Computed values

Ag2P7 in C2/m
functional: r2SCAN
hydrostatic pressure coefficient of the energy gap: 60.6 meV/GPa
calculated ∂Eg/∂(ln V): -3.58 eV
calculated direct band gap deformation potential ∂Eg,dir/∂ln V: -2.83 eV
modulus of hydrostatic compression: 59.0 GPa

tetragonal SnBe2SiAs4 in I-4, #82
functional: r2SCAN
hydrostatic pressure coefficient of the energy gap: -15.1 meV/GPa
calculated ∂Eg/∂(ln V): 1.13 eV
calculated direct band gap deformation potential ∂Eg,dir/∂ln V: 1.55 eV
modulus of hydrostatic compression: 74.9 GPa